Simulation summary

## Ba24GeNb15O64 (space group R3m)
DFT (r2SCAN) results
volume: 17 Å³ per atom